Calculated properties

Within WC, face-centered cubic Ru is found to have a D(E) averaged from about 0.2 eV below to about 0.2 eV above EF of 1.106 states/eV per atom and a mean Fermi speed of 6.662 10⁵ m/s.
Within r2SCAN+D3(BJ), a sheet of ThTe2I2 (space group C2/m) (2 layers) is found to have a mean distance to the closest neighbouring atom of 2.993 angstrom, a thickness excluding van der Waals radii of 12.26 angstrom and an average layer spacing d_avg of 7.312 angstrom.
Al7 As4 B1 Sb4 (space group Pm, #6) was studied in DFT (r2SCAN), where its mean atomic volume equals 25.0 Å3/atom.
Cs2PdHgI5Cl (space group Fmm2) was studied in PW91, where its mean atomic volume equals 41.7 Å3/atom.
Within PW91, Al6 As2 P1 Sb3 (space group Cm, #8) is found to have a directionally averaged hole effective mass (harmonic mean) of 0.204 m_0.
the Li-In-Ga compound Li3InGa (space group R3m, #160) was studied in PET-OMAD-S (machine-learned potential), where its mean atomic volume equals 16.6 Å3/atom.
Neutral Ga_Al (site 2 of 3) in ordered Ga0.5Al1.5O3 (space group R3, #146) (70-atom supercell, elemental reference states) was studied in DFT (PBE), where its ΔEf equals 3.05 eV.
A sheet of TaNbCS2 was studied in DFT (r2SCAN), where its work function Φ equals 5.72 eV.